Crystal, System, Theory, Remark, Calculated band gap (counting any defect levels) [eV]
antipolar orthorhombic (Pbca) Hf0.5Zr0.5O2 with Eu on 18.8% of the cation sites and compensating vacancies on 4.69% of the O sites, "stress-free, one quasi-random Hf13Zr13Eu6O61 cell", r2SCAN, not checked against measurements; the antipolar phase is strongly distorted; a more distorted form of the stress-free antipolar phase is lower; 4f levels left out, 4.27
polar orthorhombic Hf0.5Zr0.5O2 (space group Pca2_1) with 9.38% of the cations replaced by Sc and 9.38% by V, "zero stress, one Hf13Zr13Sc3V3O64 special quasirandom structure (SQS)", r2SCAN+rVV10, not checked against measurements, 1.92
tetragonal (P42/nmc) Hf0.25Zr0.75O2 with Al on 6.25% of the cation sites and compensating vacancies on 1.56% of the O sites, "stress-free, one quasi-random Zr23Hf7Al2O63 cell", r2SCAN+rVV10, not checked against measurements, 4.34
"layered hexagonal AlN alloyed with Ca and Ti (8.33% and 8.33% of the cation sublattice, respectively), flat layers imposed", "epitaxial constraint: wurtzite-phase (0001), biaxial strain +2%, single quasirandom configuration, Al40Ca4Ti4N48", HSE06 on r2SCAN+rVV10 geometries, this method missed its lab check, 2.16